Simulation summary

ZnO in the P63mc structure containing 8.8×10²⁰ gallium impurities per cubic centimeter on 2.08% of the zinc lattice positions, non-SOC calculation, ordered array of neutral impurities, host at its undoped r2SCAN lattice constants by HSE06 on r²SCAN geometries (remark: not checked against measurements) => number of free electrons per dopant 1, calculated band gap of the undoped host 2.513 eV
germanium-doped InAs (F-43m) with a dopant concentration of 6.6×10²⁰ atoms/cm³ (3.7% of the indium replaced), periodically repeated neutral impurity, at the pure host's r2SCAN+rVV10 lattice constants, SOC not included by r2SCAN (remark: not checked against measurements; one dopant per cell can't show mixed charge states) => number of free electrons per dopant 1
4H-SiC:Sb (P63mc, [Sb] = 1.3×10²¹ cm⁻³, 2.78% of C sites), r2SCAN cell dimensions of the dopant-free crystal, periodic neutral dopants, h site 4-fold coordinated by Si, local point group 3m, spin-orbit effects excluded by TASK on r²SCAN geometries (remark: not checked against measurements; another form is close in energy, and other methods may prefer it) => number of free electrons per dopant 1
ZnO (P63mc) with Y on 6.25% of the Zn sites (2.6×10²¹ cm⁻³), periodic array of neutral dopants, at the undoped r2SCAN lattice, no spin-orbit coupling by TASK on r²SCAN geometries (remark: not checked against measurements) => number of free electrons per dopant 1
GaN in the P63mc structure containing 6.1×10²⁰ oxygen impurities per cubic centimeter on 1.39% of the nitrogen lattice positions, non-SOC calculation, ordered array of neutral impurities, host at its undoped r2SCAN lattice constants by TASK on r²SCAN geometries (remark: not checked against measurements) => number of free electrons per dopant 1
phosphorus-doped SiGe (F-43m) with a dopant concentration of 3.7×10²⁰ atoms/cm³ (1.56% of the germanium replaced), atomically ordered alloy, neutral dopants on a regular lattice, r2SCAN cell of the dopant-free crystal, SOC off by LAK on r²SCAN geometries (remark: not checked against measurements) => number of free electrons per dopant 1
germanium-doped In2O3 (Ia-3) with [Ge_In] = 1.9×10²¹ cm⁻³ (6.25% of that sublattice), neutral dopants periodically arranged on sites of symmetry -3 with 6-fold oxygen coordination, undoped lattice constants from r2SCAN, SOC omitted by TASK on r²SCAN geometries (remark: not checked against measurements; another form is close in energy, and other methods may prefer it) => number of free electrons per dopant 1
InGaZnO4 (R3m) with Ta on 6.25% of the In sites (7.7×10²⁰ cm⁻³), crystal with Ga and Zn in separate layers, periodic array of neutral dopants, at the undoped r2SCAN lattice, no spin-orbit coupling by r2SCAN (remark: not checked against measurements) => number of free electrons per dopant 2
InGaZnO4 (space group R3m) doped with 3.1×10²¹ cm⁻³ Ge on 25% of the Ga sites, crystal with separate Ga and Zn layers, neutral dopants in a periodic supercell, undoped r2SCAN lattice parameters, without SOC by r2SCAN (remark: not checked against measurements) => number of free electrons per dopant 1
GaN in the P63mc structure containing 6.1×10²⁰ selenium impurities per cubic centimeter on 1.39% of the nitrogen lattice positions, non-SOC calculation, ordered array of neutral impurities, host at its undoped r2SCAN lattice constants by TASK on r²SCAN geometries (remark: not checked against measurements) => number of free electrons per dopant 1
ZnO (P63mc) with F on 6.25% of the O sites (2.6×10²¹ cm⁻³), periodic array of neutral dopants, at the undoped r2SCAN lattice, no spin-orbit coupling by r2SCAN (remark: not checked against measurements) => number of free electrons per dopant 1
P63mc phase of GaN incorporating 1.2×10²¹ Te atoms per cm³ in place of 2.78% of its N atoms, non-SOC calculation, ordered array of neutral impurities, host at its undoped r2SCAN lattice constants by r2SCAN (remark: not checked against measurements) => number of free electrons per dopant 1
c-Si (Fd-3m) at a substitutional Te doping level of 3.9×10²⁰ cm⁻³ (atomic fraction 0.781%), non-SOC calculation, ordered array of neutral impurities, host at its undoped r2SCAN lattice constants by LAK on r²SCAN geometries (remark: not checked against measurements) => number of free electrons per dopant 2
antimony-doped Si3Ge (P-4m2) containing 2.5×10²⁰ cm⁻³ of substitutional Sb_Ge (2.08% of that sublattice), atomically ordered alloy, neutral dopants on a regular lattice, r2SCAN cell of the dopant-free crystal, SOC off by LAK on r²SCAN geometries (remark: not checked against measurements) => number of free electrons per dopant 1
beta-Ga2O3 (C2/m) containing 1.6×10²¹ niobium atoms per cubic centimeter in place of 4.17% of its gallium atoms, r2SCAN cell dimensions of the dopant-free crystal, periodic neutral dopants on 6-coordinate sites with O ligands, local point group m, spin-orbit effects excluded by TASK on r²SCAN geometries (remark: not checked against measurements; one dopant per cell can't show mixed charge states; dopant states pin the Fermi level, so the carrier count is an estimate) => number of free electrons per dopant 0.11
beta-Ga2O3 (C2/m) containing 1.6×10²¹ iodine atoms per cubic centimeter in place of 2.78% of its oxygen atoms, periodic array of neutral dopants, site beside 3 Ga (1 of them tetrahedral), at the undoped r2SCAN lattice, no spin-orbit coupling by r2SCAN (remark: not checked against measurements; forms that distort the whole host were lower) => number of free electrons per dopant 1